[rev-vdW-DF2] Fe2Au3Ge [P6_3/mmc]: magnetic moment = 1.0 Bohr magnetons per atom